Y6ScInN8 [No. 12], +2% biaxial strain parallel to (001) by r²SCAN -> unit-cell parameter a 22.69 Å, b 3.484 Å, length of lattice vector c 5.863 Å, ρ 5.794 g/cm³, nearest-neighbor distance averaged over all atoms 2.403 Å, minimum first-shell distance around Sc 2.335 Å